Simulation summary

diamond-cubic Ge [Fd-3m], Ta on Ge's site | DD-RSH-CAM | d_min(Ta–Ge), q = +1 2.62 Å | Ta dopant offset from the lattice site at q = +1 2.21 Å | d_min(Ta–Ge), q = -1 2.49 Å | Ta dopant offset from the lattice site at q = -1 0.07 Å
electron-induced dipolar dissociation of gaseous WF5(NH2) into WF5⁺ and NH2⁻ | ωB97M-V//ωB97X-D3(BJ) (remark: not checked against measurements) | 0 K thermochemical threshold energy 11.74 eV
freestanding HfO2 membrane with (101) faces and 8 cation layers, derived from the polar oIII polymorph (Pca2_1), polar axis along c, 3 HF adsorbed on each surface per 36 Å² cell | r²SCAN on r²SCAN+rVV10 geometries (remark: not checked against measurements; it may have no barrier to the lower form; sensitive to the arrangement of H; only metastable) | vacuum level difference between the polar faces (positive minus negative) -2.07 eV
clean (001) surface of C54-TiSi2, reaction Hf(NMe2)4 → C8H23HfN4* + H* (by C-H scission; Hf(NMe2)4 = tetrakis(dimethylamido)hafnium) at a full inhibitor layer of acetic acid (bound by AcOH → C2H3O2* + H*; 3.2 per nm²), less one molecule per cell,, cell footprint 1.57 nm², gas pressure set to 10 Pa | transition-state theory on optB88-vdW//r²SCAN+rVV10 (remark: not checked against measurements; assumes that the H is carried off; the slab has a lower form; with estimated vibrations) | log10 of the net rate per site in s⁻¹ at 150 °C, ignoring competing reactions -1.1 | log10 of the net rate per site in s⁻¹ at 250 °C, ignoring competing reactions -1.7 | log10 of the net rate per site in s⁻¹ at 350 °C, ignoring competing reactions -2.5
(111) CaF2, reaction Ca* + 2 F* + 2 Hhfac(g) → Ca vacancy + Ca(hfac)2(g) + 2 HF(g) at a top Ca atom (originally bonded to 7 F), 1.52 nm² surface cell | ωB97M-V//r²SCAN+rVV10 (remark: r2SCAN+rVV10 missed its lab check on which materials etch) | net reaction energy per atom removed 4.86 eV
precursor complex for the gas-phase reaction between MoOF4 and SiH(OSiH3)3 giving Mo(Si(OSiH3)3)(OH)F4, singlet; second reactant: a molecular model of a hydride; surface modeled: silica | r²SCAN-D4//ωB97X-D3(BJ) (remark: not checked against measurements) | enthalpy minus the summed enthalpies of the isolated reactants, all at 298 K -54.4 kJ/mol
amorphous 2:1:3 indium-gallium-zinc oxide, In atom (bonded to 5 O at 2.07 to 2.23 Å), no defects, quench #2 | r2SCAN (remark: such values missed their lab check, which had only other elements; a learned potential made the glass) | C_Q(¹¹⁵In) 366 MHz | quadrupolar asymmetry parameter η_Q 0.26
electron-induced cleavage of a free CHF2OCH3 molecule into neutral CHF2O, the CH3⁺ fragment ion and 2 outgoing electrons, parent molecule: difluoromethyl methyl ether | ωB97M-V//ωB97X-D3(BJ) | 0 K thermochemical threshold energy 13.62 eV
a-InZnO (In:Zn = 1:5), O atom (bonded to 3 In and 1 Zn at 2.07 to 2.20 Å), no defects, quench #2 | r2SCAN (remark: such values missed their lab check; a learned potential made the glass) | C_Q(¹⁷O) 2.78 MHz | quadrupolar asymmetry parameter η_Q 0.29
single gas-phase pair of neutral P and Ni atoms, lowest-lying state found, unrestricted orbitals | scalar-relativistic ωB97M-V (remark: unlike r2SCAN's) | number of unpaired electrons (n_α − n_β) at r = 0.8 Å 1 | number of unpaired electrons (n_α − n_β) at r = 1.8 Å 3
wurtzite GaN [P63mc], P on N's site, net spin 1 μB at charge +1 and 0 μB at charge 0 | r2SCAN (remark: one charge would lose its carrier to a band; depends on the cell's size) | mass-weighted displacement ΔQ between charge states +1 and 0 0.66 amu^½ Å | maximum atomic displacement between charge states +1 and 0 0.03 Å
an intermediate of the gas-phase oxidative addition PtCl2(CO) + H2 → PtH2Cl2(CO), singlet, with both the old and the new bonds | PW6B95-D3(BJ)//ωB97X-D3(BJ) (remark: not checked against measurements) | enthalpy minus the summed enthalpies of the isolated reactants, all at 298 K -56.9 kJ/mol